Formula, Space group, Case, Theory, Remark, Result
trigonal TiMo3S2Se6, P3m1, -, rVV10, without LO-TO splitting, top zone-centre optical mode 400 1/cm
MnAgF6, R-3, on the lattice of ReAgF6, r2SCAN, -, magnetic moment 0.50 Bohr magnetons per atom
orthorhombic AlB2N3, Imm2, -1% biaxial strain in the (010) plane, r2SCAN, -, a-axis lattice constant 2.697 Å; unit-cell edge length b 8.211 Å; length of lattice vector c 3.875 Å; volumetric mass density 3.507 g/cm3; avg. NN distance r_NN 1.613 Å; d_min(N–first shell) 1.574 Å
cubic MgHfIrAl, F-43m, -, LDA, -, cell volume per atom 15.7 Å³/atom